First-principles data

Calculations on hexagonal Ti$_2$Se (No. 194) with r²SCAN yield a density of states within about 0.2 eV of the Fermi level of 0.660 states/eV per atom. With GGA-PBEsol, we obtain for Fe2Rh4SnPb (Cmmm) a bulk modulus of 195 GPa.